Simulation summary

formula; space group; case; theory; remark; result
layer-ordered wurtzite AlN with Sc on 16.7% of cation sites, all in every second (0001) cation layer; -; zero stress, Al40Sc8N48 supercell, homogeneous polarization switching via the layered hexagonal phase; r2SCAN+rVV10; -; "P_sp (half the switching charge along c) 124.4 μC/cm²; mean anion travel with respect to the cation sublattice 1.145 Å; effective charge of an anion over its travel -2.97 e"
one P atom filling a monovacancy 4.2 Å beneath the Ru(0001) surface; -; -; r2SCAN+rVV10 on rescaled rev-vdW-DF2 geometries; the same calculation in rev-vdW-DF2 missed its lab check on pure metals; reaction energy of P-for-Ru substitution by PH3 gas, with 3/2 H2(g) and solid Ru as by-products 0.43 eV
bare W(110); -; ordered monolayer of the sulfonic acid C6H6O3S (R-SO3H → RSO3* + ½ H2, R = phenyl); r2SCAN+rVV10 on rev-vdW-DF2 geometries; "not checked against measurements; a small difference, which magnifies errors"; "differential reaction energy per molecule from 3.54 to 4.04 molecules/nm² (negative = favorable) -4.1 eV; differential reaction energy per molecule from 4.04 to 4.72 molecules/nm² (negative = favorable) -3.5 eV"
4H-SiC; -; Ru_i center, 4H, q = -2; r²SCAN; "such values missed their lab check; the frozen core may make Si's shifts 10 to 20% too large"; "initial-state ΔE_B(Si 2p) w.r.t. perfect crystal (avg. of 4 atoms at r = 2.3 Å from defect center, lower-valued of 2 site types at this r) -0.85 eV; average initial-state Si 2p core-level shift (CLS, binding-energy scale) from pristine bulk for 2 atoms in the shell 2.3 Å from the defect center, higher in value of the shell's 2 environments -0.81 eV; initial-state contribution to the Si 2p XPS binding-energy shift from the pristine crystal, averaged over 3 atoms 3.8 Å from the defect centre -1.08 eV; Si 2p initial-state CLS (binding-energy scale, perfect-crystal reference) of one atom at a distance of 3.9 Å from the defect centre -1.02 eV"
*MoF5 + *SiH3 → *MoF4 + *SiH3F on Si-terminated Mo3Si(110); -; -; rev-vdW-DF2; this method missed its lab check; activation barrier from reactants adsorbed at infinite separation 0.50 eV
Ru9Zn7Sb8; Fm-3m; r2SCAN structure; HSE06 + Boltzmann transport with a constant mean free path; not checked against measurements; "transverse orbital magnetoresistance ratio averaged over three axes for field times mean free path of 100 T nm 1.2 %; transverse orbital magnetoresistance ratio averaged over three axes for field times mean free path of 1000 T nm 59 %; longitudinal Lorentz-force magnetoresistance Δρ/ρ_0 (three-axis mean, B × mean free path = 100 T nm) 1.1 %; longitudinal Lorentz-force magnetoresistance Δρ/ρ_0 (three-axis mean, B × mean free path = 1000 T nm) 35 %"
Mo(110) surface with a 1/2 ML (2×1) oxygen overlayer in threefold sites; -; "C atom (in C5HF6O2; bonded to 3 F and C; one of 2 alike) of reacted hexafluoroacetylacetone (enol) (split into C5HF6O2 (on Mo) and H (on O)), surface coverage 0.89 nm⁻²"; PBEsol ΔSCF on r2SCAN+rVV10 geometries; "not checked against measurements; other products may be lower"; core-level C 1s binding-energy shift (relative to C bonded to 3 F and C in gaseous Hhfac, 1.32, 1.34, 1.35 and 1.54 Å from its heavy neighbours, after adding the adsorbate-free surface's work function) -2.37 eV
underdense amorphous InGaZnO4 of density 5.53 g/cm³; -; "O atom (bonded to 3 In and 1 Ga; to 3 In without the defect; 3.04 Å from the defect) at an O vacancy holding one H (charge +1; as H on metal; the missing O was bonded to 3 Ga and 1 Zn; nearest metals Ga at 2.1 Å, Zn at 2.2 Å, Ga at 2.4 Å, Ga at 2.5 Å and Ga at 3.1 Å)"; r²SCAN; "such values missed their lab check; a learned potential made the glass; the structure isn't a minimum in HSE06"; "C_Q(¹⁷O) 2.26 MHz; η_Q 0.64"
methylated a-SiO2 (SiOCH model) with 2.8 Si-CH3 and 1.4 OH per nm²; -; "reaction [C4H12NSi]* + Ru(chd)(CO)3 → [C4H12NSi]Ru(chd)(CO)2* + CO (Ru(chd)(CO)3 = tricarbonyl(1,3-cyclohexadiene)ruthenium) at a full inhibitor layer of bis(dimethylamino)dimethylsilane (bound by SiMe2(NMe2)2 + H* → SiC4H12N* + C2H7N; 0.7 per nm²), lateral cell area: 1.45 nm²"; ωB97M-V//r2SCAN+rVV10; "not checked against measurements; an unconfirmed saddle; one patch of a glass that a learned potential made; the slab may have a lower form"; "saddle-point energy relative to the isolated reactants 1.11 eV; activation energy from the adsorbed state 1.81 eV"
hydroxylated m-ZrO2(-111) with 4.5 bridging OH/nm²; -; "reaction O-H* + MoO2Cl2 → O-MoO2Cl* + HCl at a full inhibitor layer of butanethiol (bound by BuSH + OH* → C4H9S* + H2O; 3.0 per nm²), lateral cell area: 1.33 nm²"; rev-vdW-DF2//r2SCAN+rVV10; "not checked against measurements; the separated products may be too high"; overall reaction energy, separated reactants to separated products -0.34 eV
ZrO2:Ge (Pca2₁, Ge on 6.25% of cation sites); -; (001) film, -3% biaxial strain, Zr30Ge2O64 SQS cell, homogeneous polarization switching with polar and spacer layers interchanged; r²SCAN; "the same calculation in r2SCAN+rVV10 missed its lab check; real films switch at far lower fields"; "forward intrinsic coercive field (maximum-slope estimate from the switching path) 7.4 MV/cm; E_c,int from the path's maximum slope, backward direction 7.3 MV/cm"
tetragonal P42/nmc phase of Hf0.5Zr0.5O2 with 3.12% of the O sublattice left vacant without charge compensation; -; zero external stress, random alloy modelled by one Hf16Zr16O62 SQS; r2SCAN+rVV10; -; "average QTAIM atomic charge of Hf 2.73 e; average QTAIM atomic charge of Zr 2.56 e; average QTAIM atomic charge of O -1.36 e"
gas-phase dissociation MeN=CH2 → CH3NCH + H; -; parent molecule: N-methylmethanimine; PBE0-D3(BJ)//ωB97X-D3(BJ); not checked against measurements; bond strength (BDE, 0 K) 3.98 eV
bare monoclinic HfO2(-111); -; "surface Hf atom (bonded to 6 O, and to F of the adsorbate; 0.9 Å below the adsorbate-free surface's top heavy atom; one of 2 alike) beside reacted hexafluorobutadiene (split into C4F5 (on Hf and O) and F (on Hf)), coverage 0.76 per nm²"; PBEsol ΔSCF on r2SCAN+rVV10 geometries; "its lab check passed, but had no case like this; other products may be lower; less sure for a transition metal in a compound"; ΔBE(Hf 4f7/2) vs. the substrate peak 0.15 eV
a-In–Ga–Zn–O with cation ratio In:Ga:Zn = 1:1:4; -; "O atom (neighbours Zn at 1.95 Å (which has 4 O), In at 2.11 Å (5 O), In at 2.18 Å (5 O), Zn at 2.21 Å (5 O); 2.82 Å from the defect) at an O vacancy (charge +2; the missing O was bonded to 1 In and 3 Zn; nearest metals Zn at 2.4 Å, Zn at 2.4 Å, Zn at 2.4 Å, In at 2.6 Å and Zn at 3.1 Å), smeared by 1 eV, energy axis anchored to the peak position measured for ZnO"; r2SCAN with half a core hole; "not checked against measurements; a learned potential made the glass; includes a lasting rearrangement of the glass"; "X-ray absorption cross-section σ at O K-edge peak 1 of 4 0.86 Mb; oxygen K-edge photoabsorption cross section at peak 2 of 4 1.14 Mb; O K-edge XANES intensity at the top of peak 3 of 4 (as a cross section) 0.44 Mb; σ_peak (O K-edge, peak 4 of 4) 0.50 Mb"
the reaction CH3NCH2* → CH3NCH* + H* on Al-terminated RuAl(100); -; -; optB88-vdW//rev-vdW-DF2; not checked against measurements; ΔE_rxn (species adsorbed separately) 0.08 eV
e + Ga(O)H → H + GaO+ + 2e (dissociative ionization, gas phase); -; -; r2SCAN-D4//ωB97X-D3(BJ); not checked against measurements; reaction threshold energy from thermochemistry at 0 K 12.90 eV
the gas-phase ion-pair formation e⁻ + Rh(allyl)2 → Rh(allyl)⁺ + allyl⁻ + e⁻; -; -; B2GP-PLYP-D3(BJ)//ωB97X-D3(BJ); not checked against measurements; reaction threshold energy from thermochemistry at 0 K 9.21 eV
otherwise H-terminated Si(110); -; reaction SiH4(g) → SiH3* + H* (dissociative adsorption) at two bonded surface atoms (bare Si and bare Si), 1.25 nm² slab cell; transition-state theory on HSE06-D3(BJ)//r2SCAN+rVV10 with a CCSD(T) cluster correction; r2SCAN+rVV10 missed its lab check on barriers; "log10(rate/s⁻¹) per free site from the gas at 1 Torr, 400 °C 0.9; log10(rate/s⁻¹) per free site from the gas at 1 Torr, 600 °C 1.3; log10(rate/s⁻¹) per free site from the gas at 1 Torr, 800 °C 1.6; log10(rate/s⁻¹) per free site from the gas at 1 Torr, 1000 °C 1.9; log10(k/s⁻¹) from the adsorbed state at 400 °C 8.5; log10(k/s⁻¹) from the adsorbed state at 600 °C 9.3"
C; Fd-3m; N on C's site, charge 0, spin 1/2, about C3v symmetry, nucleus: C with 4 C at 1.53 to 1.55 Å, 2.35 Å from the atom with the most spin, mean of 3 alike; PBEsol on HSE06 geometries; -; "isotropic ¹³C hyperfine coupling constant 33.9 MHz; dipolar ¹³C hyperfine coupling constant T (A∥ = a_iso + 2T) 2.68 MHz; integrated spin magnetization in the atom's Voronoi volume 0.028 electrons"
Cu; Fm-3m; S_i center, most stable position, S coordination: 6 Cu, S source: S2(g); r2SCAN+rVV10 on rescaled r2SCAN geometries; not checked against measurements; "solution energy E_sol excluding zero-point energy 2.09 eV; ΔE_sol (with r2SCAN ZPE correction) 2.13 eV"
gaseous SiF(NMe2); -; name: (dimethylamido)fluorosilicon; CCSD(T)//ωB97X-D3(BJ); not checked against measurements; "vertical ionization potential 9.36 eV; AIE 8.90 eV"
clean GaN(11-20); -; reaction In (adatom) + Ga (top layer) → In (top layer) + Ga (adatom) (incorporation of an adatom), 1.14 nm² cell; r2SCAN+rVV10; includes a rearrangement of the surface; "Bader charge of the In atom (as an adatom) 0.45 e; Bader charge of the In atom (in the top layer) 1.25 e"
free-standing (110) slab of polar orthorhombic (Pca21) Hf0.5Zr0.5O2 with 8 cation layers; -; polar c axis, layer-by-layer Hf/Zr ordering, 1 adsorbed NH3 per face per 37 Å² surface unit cell; r2SCAN+rVV10; not checked against measurements; "polar displacement in the middle of the film as a fraction of the bulk value, along the bulk displacement direction 91 %; abs. IP polar displacement, cations vs. anions, film center 0.264 Å; magnitude of the relative cation–anion displacement along the surface normal in the middle of the slab 0.000 Å"
gas-phase dissociative ionization e⁻ + InCl2(dmae) → InCl(dmae) + Cl⁺ + 2 e⁻; -; dmae: 2-dimethylaminoethoxo; B2GP-PLYP-D3(BJ)//ωB97X-D3(BJ); not checked against measurements; reaction threshold energy from thermochemistry at 0 K 16.91 eV
a shorted capacitor of wurtzite GaN (0001) between Hf-ended HfN(111) electrodes; -; 8 cation planes thick, rock-salt HfN strained to fit the film, single domain, at the interface that the polarization points toward; r2SCAN+rVV10; "not checked against measurements; an interface reacted; the film reconstructed here"; "distance between the film's outermost cation plane and the first electrode plane 2.94 Å; interface-plane rumpling on the electrode side 0.00 Å; Q_Bader/A of the electrode's nearer half 14.55 e/nm²; mean Bader charge on the outermost nitrogen atoms of the film -1.69 e; signed distance from the film's outermost cation plane to its outermost nitrogen atom (outward positive) 1.91 Å"
single H trapped at an O vacancy in amorphous In–Ga–O with an In:Ga cation ratio of 1:5; -; site average, E_F at the conduction-band edge, referenced to ½O2 and ½H2; r²SCAN; "a learned potential made the glass; not checked against measurements"; E_f (q = +1) 3.72 eV
hydroxylated α-Al2O3(0001), with 15.3 bridging OH per nm²; -; "Cl atom (in Cl2HHfO; bonded to Hf; accepting an H bond from O; Cl-Hf 2.46 Å) of the adsorbed product of the step O-HfCl3* + H2O → O-HfCl2(OH)* + HCl (earlier: HfCl4 binds at O-H and loses Cl as HCl), coverage 0.73 per nm²"; r2SCAN+rVV10; the product may have lower forms; "d(H···A) of the H-bond accepted from O 2.40 Å; Δz above the uppermost heavy atom of the adsorbate-free surface 2.8 Å"
gas-phase reaction WOF4(NHMe2) → WOF4 + HNMe2; -; -; CCSD(T)//PBE0-D3(BJ); -; reaction enthalpy for bond cleavage at 298 K 127.3 kJ/mol
short-circuited MoN(0001)/Ga0.67Sc0.33N(0001)/MoN(0001) capacitor with a wurtzite film and N-terminated electrodes; -; monodomain layer 8 cation planes thick, lower-fraction cation ordered into zigzag chains, abrupt junctions, MoN (NiAs prototype) strained to be commensurate with the layer; LDA on r2SCAN+rVV10 geometries; "not checked against measurements; an electrode reconstructed"; out-of-plane electric field in the film (negative when opposite to the polarization) -1.2 MV/cm
isolated neutral Ne–Hf atom pair; -; lowest-energy electronic solution found, vs. two non-interacting atoms; scalar-relativistic r2SCAN; "not checked against measurements; lacks spin-orbit coupling, which matters here"; "interaction energy at a separation of 2.4 Å 0.378 eV; interaction energy at a separation of 2.6 Å 0.231 eV; interaction energy at a separation of 2.8 Å 0.151 eV; interaction energy at a separation of 3 Å 0.099 eV; interaction energy at a separation of 3.25 Å 0.051 eV"
Al(C2H5)2* + ScBr3* -> Al(C2H5)2Br* + ScBr2* on Al/Sc-terminated Al3Sc (111); -; -; optB88-vdW//rev-vdW-DF2; this method puts whole depositions too far uphill; ΔE_rxn (species adsorbed separately) 0.81 eV